| crystal | space group | functional | result | experimental value |
|---|---|---|---|---|
| TlBi(CO3)2 | P21 | rev-vdW-DF2 | theoretical density 6.19 g/cm3; decomposition energy (negative if stable) -13 meV per atom | - |
| CaK4I6 | R-3c | r2SCAN+rVV10 | theoretical density 3.49 g/cm3; decomposition energy (negative if stable) 14 meV per atom; cohesive energy per atom 3.06 eV per atom | - |
| ScC | P-62m | r2SCAN | theoretical density 3.81 g/cm3; decomposition energy (negative if stable) 11 meV per atom; cohesive energy per atom 6.41 eV per atom; density of states at the Fermi energy 0.24 per eV per atom | ScC (Fm-3m): density = 3.59 g/cm³ |
| In4PdNi3 | P-6m2 | r2SCAN+rVV10 | theoretical density 8.73 g/cm3; decomposition energy (negative if stable) 21 meV per atom; cohesive energy per atom 4.01 eV per atom; density of states at the Fermi energy 0.43 per eV per atom | - |
| ReW2C3 | P-62c | PBEsol | theoretical density 16.13 g/cm3; decomposition energy (negative if stable) 29 meV per atom; density of states at the Fermi energy 0.24 per eV per atom | - |
| Nb2MgCu4Te8 | P-4m2 | r2SCAN | theoretical density 5.38 g/cm3; decomposition energy (negative if stable) 144 meV per atom; cohesive energy per atom 3.55 eV per atom | - |
| ThPd6O8 | Fm-3m | r2SCAN | theoretical density 7.24 g/cm3; decomposition energy (negative if stable) 32 meV per atom; cohesive energy per atom 4.83 eV per atom | - |
| VMg3Se4 | Pm-3m | r2SCAN+rVV10 | theoretical density 4.58 g/cm3; decomposition energy (negative if stable) 34 meV per atom; cohesive energy per atom 3.99 eV per atom | - |